## Cs3RbAu2P2 (Pm), -3% biaxial strain in the (001) plane
r2SCAN+SOC results
elastic strain energy: 3.670 meV per atom
average in-plane stress (σxx + σyy)/2 (tensile > 0): -0.595 GPa

## TiAu4 (I4/m), +1.5% uniaxial strain along [100]
EAM (force field) results
elastic strain energy: 0.561 meV per atom
σ (uniaxial, tension positive): 0.674 GPa

## Ge2Si (I-4m2, tetragonal), +4.5% shear strain between [001] and [110]
GFN1-xTB (tight binding) results
elastic strain energy: 6.755 meV per atom
tangential stress: 2.020 GPa

## Na2PdC2 (P-3m1), -3.6% uniaxial strain along [0001]
PET-MAD-S 1.6+D3(BJ) (machine-learned potential) results
elastic strain energy: 29.24 meV per atom
σ (uniaxial, tension positive): -15.91 GPa

## Ga5N3As2 (R3m), +2% biaxial strain in the (10-10) plane
CHGNet 0.3.0 (machine-learned potential) results
elastic strain energy: 3.086 meV per atom
average in-plane stress (σxx + σyy)/2 (tensile > 0): 1.297 GPa

## PdNiGe (P4/nmm), -1.5% biaxial strain in the (110) plane
PET-OMAD-S (machine-learned potential) results
elastic strain energy: 6.094 meV per atom
average in-plane stress (σxx + σyy)/2 (tensile > 0): -4.955 GPa

## KHBr2 (R-3m, rhombohedral), -1.2% uniaxial strain along [1-100]
DFT-PBEsol results
elastic strain energy: 0.073 meV per atom
σ (uniaxial, tension positive): -0.057 GPa

## CuIn3Sb2Te2 (P-4m2), -2% uniaxial strain along [100]
BEEF-vdW results
elastic strain energy: 2.059 meV per atom
σ (uniaxial, tension positive): -0.968 GPa

## CaCu4P2 (R-3m, rhombohedral), +1% biaxial strain in the (0001) plane, other dimensions held
PET-OMAD-S (machine-learned potential) results
elastic strain energy: 2.440 meV per atom
average in-plane stress (σxx + σyy)/2 (tensile > 0): 2.672 GPa

## GaAl2As3 (I-4m2, tetragonal), -1.2% biaxial strain in the (110) plane
DFT-r2SCAN results
elastic strain energy: 2.608 meV per atom
average in-plane stress (σxx + σyy)/2 (tensile > 0): -1.518 GPa

## Ti2W3 (R-3m), +3% biaxial strain in the (0001) plane, other dimensions held
EAM (force field) results
elastic strain energy: 42.95 meV per atom
average in-plane stress (σxx + σyy)/2 (tensile > 0): 13.05 GPa

## ilmenite NaNbO3, +2% biaxial strain in the (0001) plane, other dimensions held
vdW-DF2 results
elastic strain energy: 8.433 meV per atom
average in-plane stress (σxx + σyy)/2 (tensile > 0): 5.045 GPa

## CaSnO3 (R-3, rhombohedral), -2% uniaxial strain along [11-20]
r2SCAN+D3(BJ)-ATM results
elastic strain energy: 2.809 meV per atom
σ (uniaxial, tension positive): -3.301 GPa

## In3Al2P2As3 (R3m, rhombohedral), -1% biaxial strain in the (0001) plane
GFN1-xTB (tight binding) results
elastic strain energy: 1.639 meV per atom
average in-plane stress (σxx + σyy)/2 (tensile > 0): -1.050 GPa

## CdHg5Te6 (P3m1, trigonal), +1.6% uniaxial strain along [0001]
DFT (LDA) results
elastic strain energy: 1.470 meV per atom
σ (uniaxial, tension positive): 0.894 GPa

## In2Al2P3As (R3m, rhombohedral), +2% uniaxial strain along [0001], other dimensions held
mBEEF results
elastic strain energy: 4.158 meV per atom
σ (uniaxial, tension positive): 2.896 GPa

## cubic AlSb, +0.75% shear strain between [110] and [001]
optB88-vdW results
elastic strain energy: 0.201 meV per atom
tangential stress: 0.285 GPa

## Sn3O4 (P2_1/c, monoclinic), +1.2% biaxial strain in the (100) plane
r2SCAN+rVV10 results
elastic strain energy: 2.465 meV per atom
average in-plane stress (σxx + σyy)/2 (tensile > 0): 1.987 GPa

## ordered Mg0.5Cd0.5S (P-4m2, tetragonal), -1.2% biaxial strain in the (001) plane
DFT-r2SCAN results
elastic strain energy: 1.183 meV per atom
average in-plane stress (σxx + σyy)/2 (tensile > 0): -0.619 GPa

## KYS2 (R-3m, rhombohedral), +2% biaxial strain in the (11-20) plane
DFT-r2SCAN results
elastic strain energy: 6.153 meV per atom
average in-plane stress (σxx + σyy)/2 (tensile > 0): 1.849 GPa

## CsLaTe2 (R3m), +2.4% uniaxial strain along [11-20]
DFT-PBEsol results
elastic strain energy: 2.114 meV per atom
σ (uniaxial, tension positive): 0.732 GPa

## Ba2ScO3F (P4/nmm, tetragonal), -2.4% uniaxial strain along [001], other dimensions held
DFT-PBEsol results
elastic strain energy: 4.362 meV per atom
σ (uniaxial, tension positive): -3.726 GPa

## cubic BaF2 (Fm-3m, cubic), +0.8% biaxial strain in the (110) plane
DFT-r2SCAN results
elastic strain energy: 0.476 meV per atom
average in-plane stress (σxx + σyy)/2 (tensile > 0): 0.787 GPa

## BaAu2O4 (I4_1/a, tetragonal), +2.4% uniaxial strain along [001]
r2SCAN+D3(BJ)-ATM results
elastic strain energy: 4.516 meV per atom
σ (uniaxial, tension positive): 4.028 GPa